Calculated properties

gaseous Mo(NHSi(OSiH3)3)(OH)Cl4 by ωB97X-D3(BJ) → dipole moment 5.05 D